Simulation summary

Sb3N5 [Cmcm]
functional: revPBE
V/N: 15.1 Å³/atom